Within HSE06, Zr3PAs in Cmcm is found to have an E_form of -1.13 eV per atom.
Within PET-OMat-S (machine-learned potential), AuCuV in Ama2, #40 is found to have an E_form of 0.05 eV per atom.
Ca3N2 in P-3m1 was studied in WC (remark: doubtful: it includes the strain energy of another functional's geometry), where its E_form equals -0.83 eV per atom. As measured, Ca3N2 (Ia-3) has a formation enthalpy of -430 kJ/mol.
Fr₂TeS₂ in Cmc2₁, #36 was studied in r²SCAN+rVV10 (remark: doubtful: it includes the strain energy of another functional's geometry), where its E_form equals -1.01 eV per atom.
Ga₅Zn₂Ag₄ in C2/m, #12 was studied in MACE-MPA-0 (machine-learned potential), where its E_form equals -0.02 eV per atom.
NiFeGe in P-62m, #189 was studied in r²SCAN+rVV10, where its E_form equals -0.10 eV per atom.
Within r²SCAN+SOC, PtRh₂Ru in I-4m2, #119 is found to have an E_form of 0.00 eV per atom.
Ti₃ZrHf₂N₆ in Cm, #8 was studied in r²SCAN+rVV10, where its E_form equals -1.98 eV per atom.